| Compound | Case | Method | Remark | Result |
|---|---|---|---|---|
| amorphous HfO2 with 6.7 F per nm² | etch step *HfF4 + HF(g) → *HfF4-F + H (on 1 O), where F is shared with Hf (HF splitting its H-F bond), at a site where one Hf atom starts bonded to O at 1.96, O at 2.03, O at 2.03, F at 2.16, F at 2.18, F at 2.25, F at 2.43 Å, 1.19 nm² cell | rev-vdW-DF2//r2SCAN+rVV10 | not checked against measurements; one patch of a glass that a learned potential made; one site of one small amorphous model; other bonds change too; the product isn't quite the equation's; the surface is metastable, as it has a lower form | ΔE_rxn (separated reactants → product) -0.69 eV |
| decomposition of MoOCl4* to MoCl4* + O* over silicon-terminated tetragonal MoSi2(112) with preadsorbed hydrogen (7.3 atoms/nm²) | in-plane cell area 1.24 nm² | optB88-vdW//rev-vdW-DF2 | the same calculation in rev-vdW-DF2 missed its lab check on clean surfaces' barriers; the layer rearranges into a higher form than its reference, and a lower one may exist; the barrier may be too high, as the path starts above the reactants' lowest state; the surface itself rearranges | activation barrier relative to the adsorbed reactant 1.14 eV |
| 4H-SiC(000-1), with one H on each top C atom | etch step (*Si)2CH2 → the surface without it + CH2(g) (CH2 leaving; once the site has reacted with 1 H2), 0.98 nm² cell | RPBE//r2SCAN+rVV10 | r2SCAN+rVV10 missed its lab check on desorption; on the hexagonally stacked one of this polytype's two terraces | reaction energy to the separated products 3.80 eV |
| amorphous In-Ga-Zn-O (In:Ga:Zn = 4:1:1) | O atom (bonded to 2 In and 2 Ga; 3.54 Å from the defect) at an O vacancy holding one H (charge -1; as H on metal; the missing O was bonded to 4 In; nearest metals In at 1.8 Å, In at 2.1 Å, In at 2.5 Å, In at 2.5 Å and Ga at 3.4 Å) | LAK on r2SCAN geometries | such values missed their lab check; a learned potential made the glass; it may ionize in a larger cell; metals trap two of the electrons, and in HSE06 such forms are almost never as stable as charge +1 | ¹⁷O NMR quadrupolar coupling parameter C_Q 4.33 MHz |
| gaseous TaEtCl3 | name: trichloro(ethyl)tantalum | binary-encounter-Bethe (BEB) theory on G0W0 levels//ωB97X-D3(BJ) | not checked against measurements | σ_ion (total, electron impact, 50 eV) 20.5 Å²; σ_ion (total, electron impact, 70 eV) 21.3 Å²; σ_ion (total, electron impact, 100 eV) 20.4 Å²; σ_ion (total, electron impact, 200 eV) 15.8 Å²; σ_ion (total, electron impact, 500 eV) 9.09 Å²; σ_ion (total, electron impact, 1000 eV) 5.46 Å² |
| ZrO2 in the polar orthorhombic Pca2_1 phase | coherent (nucleation-free) switching via the tetragonal phase, (011) film, -3% biaxial strain | HSE06 on r2SCAN+rVV10 geometries | - | theoretical band gap (at the transition state) 5.64 eV |
| zinc-blende Si0.5Ge0.5 | defect pair of substitutional P on the Ge site and O in an interstitial position, an ordered alloy, charge -1, C2v symmetry, local vibrational mode: the 3rd highest of 8 | RPBE at r2SCAN's lattice | - | vibrational wavenumber in the harmonic approximation using a cell with 64 sites and a single k point 460 1/cm |
| bare α-quartz SiO2(0001), closed by siloxane bridges | etch step (*O)3SiF + H2O(g) → (*O)2SiF(OH) + *OH (H2O breaking the Si-O back bond; once the site has reacted with 1 HF), 1.44 nm² cell | rev-vdW-DF2//r2SCAN+rVV10 | not checked against measurements | energy change on adsorption of the intact reactant (negative if bound) -0.26 eV; ΔE (separated reactants → product) 0.08 eV; ΔE_rxn (separated reactants → product, best site found) -0.01 eV |
| hafnon (hafnium(IV) silicate) | defect pair of antisite Si on the Hf sublattice and H in an interstitial position, most stable geometry for each charge state | HSE06 | not checked against measurements | charge-state +1 relaxation volume, Fermi level pinned to the valence band edge -5.3 Å³; Ω_rel for q = +1 with E_F at the conduction-band minimum -1.3 Å³; change in formation energy per unit tensile biaxial strain in the (001) plane for charge state +1 with the Fermi level at the valence band maximum 278 meV/%; strain sensitivity of the defect formation energy under [100] uniaxial tensile stress, signed minimum over orientations (q = +1, Fermi level at VBM) 53 meV/%; upper limit over orientations of the formation energy vs. tensile strain slope, uniaxial stress along [100], charge +1, Fermi energy at the valence band edge 212 meV/% |
| an N dangling bond (backed by two Si) near the interface of Si3N4 on GaN(1-100) | 3.4 Å into the amorphous Si3N4 from interface 2, total charge 0, reaction: N• + H2 → N-H + H | LC-ωPBE | one path at one site in one model; the released atom ends up bonded, not free; more than one step, with one saddle converged; not checked against measurements | apparent reaction barrier measured from the isolated neutral dangling bond and gaseous H2 0.70 eV |
| decomposition of CH3CH(CH3)NCH* into CH3C(CH3)NCH* and H* over Ni/Si-terminated NiSi(010) (lattice constants ordered b < a < c) | - | r2SCAN+rVV10//rev-vdW-DF2 | the same calculation in rev-vdW-DF2 missed its lab check | activation barrier relative to the adsorbed reactant 0.46 eV |
| the reaction Ru(C6H6)(chd)* → Ru(cyclo[CCHCHCHCHCH])(chd)* + H* on Al-terminated RuAl(100) precovered with 4.3 C2H5 per nm² | 1.61 nm² cell, chd: 1,3-cyclohexadiene | harmonic transition-state theory on RPBE//rev-vdW-DF2 | the barrier may be too high, as the path starts above the reactants' lowest state; the barrier may be too low, as DFT didn't follow the whole path; may be too fast, as any rise to the separated fragments isn't counted; the reactant is unbound in this method, so this means little | base-10 logarithm of the forward reaction rate constant in s⁻¹ at 200 °C -17.0; base-10 logarithm of the forward reaction rate constant in s⁻¹ at 300 °C -12.0; base-10 logarithm of the forward reaction rate constant in s⁻¹ at 400 °C -8.5 |